Simulation summary

HSE06+D3(BJ) run on NbSe2 (niobium(IV) selenide) (P6_3/mmc), Lu_Nb (site 2 of 2), 1/12 substitution (remark: doubtful: it includes the strain energy of another functional's geometry) finished: substitution energy = -0.40 eV